At the r2SCAN meta-GGA level, Bi2PbBa3O9 (C2/m) shows a ρ_calc of 8.01 g/cm3, a decomposition energy (negative if stable) of 4 meV atom⁻¹, a cohesive energy (E_coh) of 4.57 eV per atom and a Fermi-level density of states of 0.08 per eV per atom.
According to r2SCAN meta-GGA, Zn3MgSr3 (Cmcm) has a ρ_calc of 3.88 g/cm3, a decomposition energy (negative if stable) of 15 meV atom⁻¹, a cohesive energy (E_coh) of 1.82 eV per atom and a Fermi-level density of states of 0.68 per eV per atom.
At the DFT (PBEsol) level, Sc5MgIn3 (P63/mcm) shows a ρ_calc of 4.96 g/cm3, a decomposition energy (negative if stable) of -17 meV atom⁻¹ and a Fermi-level density of states of 0.99 per eV per atom.
According to r2SCAN meta-GGA, LaBa8 (I4/mmm) has a ρ_calc of 3.64 g/cm3, a cohesive energy (E_coh) of 2.19 eV per atom and a Fermi-level density of states of 0.85 per eV per atom.